4H-SiC (P63mc) with P on 0.781% of the Si sites (3.8×10²⁰ cm⁻³), periodic array of neutral dopants, site beside 4 C (quasi-cubic), at the undoped r2SCAN lattice, site symmetry 3m, no spin-orbit coupling | LAK on r2SCAN geometries (remark: the same calculation in HSE06 missed its lab check; another form is close in energy, and other methods may prefer it) | electron optical mass (pristine host, rigid-band model, same carrier concentration) 0.422 m_0 | rigid-band unscreened plasma energy of the pristine host at equal electron density 1.11 eV
bare W(110) surface, reaction MoCl5 → MoCl4* + Cl* at a full inhibitor layer of methanesulfonic acid (bound by MeSO3H → CH3SO3* + ½ H2; 6.1 per nm²), less one molecule per cell,, 1.48 nm² cell | rev-vdW-DF2//r2SCAN+rVV10 (remark: not checked against measurements; from a constrained structure, not a true saddle; the inhibitors move aside, over an unknown barrier) | energy of the transition state with respect to the separated reactants 0.53 eV | activation barrier relative to the adsorbed state 2.41 eV | shift of the transition-state energy by the inhibitor, inhibited less uninhibited surface, each at its best site 6.67 eV
a free-standing (101) film of 8 cation layers cut from polar orthorhombic (Pca21) ZrO2, polar axis c, with 1 H2O taken up on each face per 37 Å² cell | r2SCAN+rVV10 (remark: not checked against measurements; it may have no barrier to the lower form; only metastable) | layer-averaged bond length for cation layer 7 (layer 1 at the positive polar face) 2.131 Å | layer-averaged bond length for cation layer 8 (layer 1 at the positive polar face) 2.088 Å
reaction Ru(CH2CHCH2)2(cod)* + O* → Ru(CH2CHCH2)(CH2CCH2)(cod)* + OH* on Ru(0001), cod: 1,5-cyclooctadiene | harmonic transition-state theory on rev-vdW-DF2 (remark: this method missed its lab check on barriers; a bond is so stretched that an adsorbate may be little more than its pieces) | 300 °C reverse rate constant per site at unit coverages, log10(k/s⁻¹) -11.6
alpha-quartz SiO$_{2}$, sodium at an interstitial site, charge 0, spin 1/2, about C1 symmetry, nucleus: Si with 4 O at 1.69 to 1.76 Å, with the most spin | DD-PBE0 on HSE06 geometries (remark: this charge is never the stable one) | N↑ − N↓ in the atom's Voronoi cell 0.589 electrons
loss of OAc from Rh(OAc)$_{3}$ to give Rh(OAc)$_{2}$ in the gas phase | B2GP-PLYP-D3(BJ)//ωB97X-D3(BJ) (remark: not checked against measurements) | energy required to break the bond at T = 0 K 3.03 eV
gas-phase dissociative electron attachment e⁻ + MoCpCl → MoCl + Cp⁻ | PBE0-D3(BJ)//ωB97X-D3(BJ) (remark: not checked against measurements) | thermodynamic threshold energy at 0 K 2.00 eV
H-containing amorphous SiOCN (11 at.% H, simulated as Si$_{40}$O$_{40}$N$_{18}$C$_{10}$H$_{14}$), one HCl molecule | PBE0-D3(BJ) on r2SCAN+rVV10 geometries (remark: not checked against measurements; the glass is a bond-switching model; for the intact gas, which may also react with the glass) | activation energy for permeation, from the gas phase to the top of the easiest path through the glass (median of 5 cells) 0.96 eV | diffusion energy barrier ΔE$_{diff}$ (top of the easiest pathway through the glass, with the lowest-energy site as zero), median value for 5 cells 1.53 eV
In-Ga-Zn oxide (amorphous, 4:2:3 metal atomic ratio), O atom (bonded to 2 In and 2 Zn; to 2 In and 1 Zn without the defect; 2.73 Å from the defect) at interstitial H (charge -1; as H on metal; nearest metals Zn at 1.6 Å, In at 1.9 Å, In at 2.4 Å, In at 3.1 Å and In at 3.2 Å) | LAK on r2SCAN geometries (remark: such values missed their lab check; a learned potential made the glass; usually not the lowest form at this charge; includes a lasting rearrangement of the glass) | ¹⁷O quadrupole coupling C_Q (eQV_zz/h) 1.82 MHz
non-crystalline HfO$_{2}$ layer over a non-crystalline Al$_{2}$O$_{3}$ underlayer, O atom (bonded to 3 Hf at 2.05 to 2.19 Å; 5.0 Å from the defect's centre; 4.3 Å into the amorphous HfO2 from the interface) at an O vacancy (charge +2; 1.7 Å into the amorphous HfO2 from the interface) in a stack | r2SCAN ΔSCF on HSE06 geometries (remark: atoms' shifts narrowly missed their lab check; one small model of the interface; includes a wider rearrangement of the stack) | ΔE$_{B}$(O 1s) relative to the same atom in the defect-free system 1.29 eV
diamond cubic Si (space group Fd-3m), interstitial W, neutral | r²SCAN | radial distance R of the 4 nearest Si atoms from W 2.44 Å | radial force constant k$_{r}$ between W and each of its 4 nearest Si neighbours 6.9 eV/Å² | W–Si distance (5th to 10th nearest Si atoms) 2.75 Å | radial spring constant between tungsten and the 5th to 10th closest silicon atoms 2.9 eV/Å²
gas-phase ion-pair formation e⁻ + RuMeCl → RuCl⁺ + CH3⁻ + e⁻ | CCSD(T)//ωB97X-D3(BJ) (remark: not checked against measurements; a ground state's spin is unsure) | thermodynamic threshold energy at 0 K 10.41 eV